Calculated properties

Task: estimate the HSE06 on r2SCAN geometries result for one impact of a neutral 35 eV Ar atom on clean Si(100) (p(2×2), buckled dimers) (at normal incidence, aiming point 0.1 Å from the highest Si atom, line of incidence 0.10 Å from surface Si and 1.82 Å from Si at a depth of 1.4 Å, substrate at 0 K, when the force on the projectile peaks) (remark: not checked against measurements; one trajectory, not a mean).
Answer: E_pot relative to the resting slab plus the isolated projectile 13.96 eV

Q: What does PBEsol on r2SCAN geometries give for one impact of a neutral 4 eV Xe atom on pristine Pt(111) (at peak projectile force in an impact at 45° to the surface normal on a slab at 0 K, incoming line at perpendicular distances of 1.84 and 1.91 Å from two uppermost Pt atoms) (remark: not checked against measurements; one trajectory, not a mean)?
A: The E_pot relative to the resting slab plus the isolated projectile is 0.96 eV.

Task: estimate the PBEsol on r2SCAN geometries result for one impact of a neutral 25 eV He atom on pristine W(100) (incident along the normal, on a line that passes 0.42 Å from W at the top and 1.76 Å from W 1.5 Å below the top, slab at 0 K, at the moment of the greatest force on the projectile) (remark: not checked against measurements; one trajectory, not a mean).
Answer: E_pot relative to the resting slab plus the isolated projectile 20.73 eV